Simulation summary

Within DFT-r2SCAN, CuC2N3 (space group Cmcm) (+2% biaxial strain in the (010) plane) is found to have a calculated energy band gap of 2.70 eV.